{"compound": "gaseous PbF3", "system": "name: lead trifluoride", "method": "binary-encounter-Bethe (BEB) theory on G0W0 levels//ωB97X-D3(BJ)", "remark": "not checked against measurements; too low, as an outer core shell is left out", "total electron-impact ionization cross section Q_ion(100 eV) [Å²]": 7.15, "total electron-impact ionization cross section Q_ion(200 eV) [Å²]": 6.33, "total electron-impact ionization cross section Q_ion(500 eV) [Å²]": 4.08, "total electron-impact ionization cross section Q_ion(1000 eV) [Å²]": 2.57}
{"compound": "gaseous CoCp(NCMe)", "system": "name: (acetonitrile)(cyclopentadienyl)cobalt", "method": "PBE0-D3(BJ)//ωB97X-D3(BJ)", "remark": "not checked against measurements", "E(neutral) − E(anion) at the anion's equilibrium geometry [eV]": 0.85}
{"compound": "CH3CH2I/Rh(111) with 1.9 acac nm⁻² preadsorbed", "system": "1.57 nm² cell, acac: acetylacetonate", "method": "RPBE//rev-vdW-DF2", "remark": "the same calculation in rev-vdW-DF2 missed its lab check on clean surfaces; the clean surface's cell may differ in width", "coverage-induced change in adsorption energy from the clean surface (positive if weaker) [eV]": 0.54}
{"compound": "hydrolysis of the Si–N bond in the silicon nitride cluster model SiF3-NHSiH3 by water in aqueous solution", "system": "model with 6 extra explicit waters, reacting associatively in pure water", "method": "ωB97M-V/SMD//B3LYP-D4", "remark": "this method missed its lab check; no saddle was found, so a constrained structure stands in for it", "electronic energy of the third transition state (Si–N bond breaking) with respect to the separated reactants [kJ/mol]": -50.4}
{"compound": "aluminium nitride (AlN)", "system": "Zn_Al–H_i complex, charge -1, spin 1/2, about Cs symmetry, nucleus: Al with 4 N at 1.84 to 1.91 Å, 3.9 Å from the atom with the most spin, mean of 2 alike", "method": "PBEsol on HSE06 geometries", "remark": "this charge is never the stable one; the isotropic part lacks core polarization", "²⁷Al isotropic hyperfine coupling constant [MHz]": 42.2, "²⁷Al anisotropic hyperfine constant b (A∥ = a + 2b) [MHz]": 3.57}
{"compound": "gallium mononitride (GaN)", "system": "Fe_Ga–P_N complex, charge -1, spin 2, about Cs symmetry, nucleus: Ga with 4 N at 1.90 to 1.96 Å, 3.22 Å from the atom with the most spin, mean of 2 alike", "method": "r2SCAN on HSE06 geometries", "remark": "the isotropic part lacks core polarization; in a test radical the isotropic part was over 25% off the all-electron value", "gallium-69 contact hyperfine constant [MHz]": 12.2, "dipolar hyperfine coupling T(⁶⁹Ga) (A∥ = A_iso + 2T) [MHz]": 0.78}
{"compound": "amorphous Ga-Zn mixed oxide with a molar Ga-to-Zn ratio of 2:1", "system": "O atom (bonded to 2 Ga and 1 Zn at 1.83 to 1.97 Å), quenched structure 5, no defects", "method": "HSE06 on r2SCAN geometries", "remark": "such values missed their lab check; a learned potential made the glass", "¹⁷O quadrupolar coupling constant C_Q [MHz]": 5.28}
{"compound": "tetragonal AlGaSb2", "space_group": "P-4m2", "system": "Sn_Sb defect, alloy with ordered site occupancies", "method": "HSE06", "remark": "not checked against measurements", "upper limit of the stable charge-state range [e]": 0.00, "lowest thermodynamically stable charge state [e]": -1}